Computed values

trigonal Mg3HgZn4Se8 in #156; HSE06 hybrid DFT; computed band gap: 1.53 eV
orthorhombic YTeF in #63; HISS; computed band gap: 2.43 eV
orthorhombic Zr4CN in #65, under biaxial strain of +2% in the (010) plane; HSEsol; computed band gap: 0.00 eV
orthorhombic CdHgS2 in #26; evGW@r2SCAN; computed band gap: 1.08 eV